DFT results

compound & case & method & remark & result \\
\hline
MgO & complex formed by a Ti-for-Mg substitution and a Mg monovacancy, charge -1, spin 1/2, about Cs symmetry, nucleus: O with 1 Ti at 2.10 Å and 5 Mg at 2.11 to 2.12 Å, 2.1 Å from the atom with the most spin, mean of 2 alike & hybrid DFT (HSE06) & - & ¹⁷O principal hyperfine coupling constant (smallest in magnitude) 4.25 MHz; intermediate-magnitude principal value of the ¹⁷O hyperfine tensor 4.64 MHz; principal component of A(¹⁷O) with the largest absolute value -6.98 MHz; core spin-polarisation contribution to A_iso(¹⁷O) 1.77 MHz \\
NH3-facilitated water attack on cluster-modeled SiGe (SiH(GeH3)(OH)-GeH3) with Si-Ge bond rupture in an aqueous medium & associative attack at 1 molar etchant, with 3 more water molecules included explicitly & LC-ωPBE-D3(BJ)/SMD//B3LYP-D4 & this method missed its lab check; the change with temperature is unreliable; ωB97M-V's barriers for Ge and SiGe are far above those from measured etch rates & log10(k_Eyring/s⁻¹) per bond at 80 °C with 1 mol/L etchant 3.2 \\
amorphous In-Ga-Zn-O (In:Ga:Zn = 10:1:1) & O atom (bonded to 2 In and 1 Ga; 2.59 Å from the defect) at interstitial H (charge -1; as a hydroxyl; nearest metals Zn at 2.5 Å, In at 2.6 Å, In at 2.8 Å, In at 2.9 Å and In at 3.3 Å) & DFT (r2SCAN) & not checked against measurements; a learned potential made the glass; it may ionize in a larger cell; metals trap two of the electrons, and in HSE06 such forms are almost never as stable as charge +1; without the cell's charged background, about 0.2 eV higher per unit of positive charge; with the core hole its sign may differ & initial-state ΔBE(O 1s) vs. the O mean in the defect-free film 0.07 eV; initial-state oxygen 1s core-electron binding energy minus that of the same atom without the defect 0.09 eV \\
amorphous In-Ga-Zn oxide (In:Ga:Zn = 1:4:1) & O atom (bonded to 3 Ga; 3.44 Å from the defect) at an O vacancy (charge 0; the missing O was bonded to 2 Ga; nearest metals Ga at 1.7 Å, Ga at 1.7 Å, Zn at 2.7 Å, Ga at 2.9 Å and Zn at 3.1 Å) & DFT (r2SCAN) & such values missed their lab check; a learned potential made the glass & ¹⁷O quadrupolar coupling constant C_Q 3.30 MHz; EFG tensor asymmetry 0.34 \\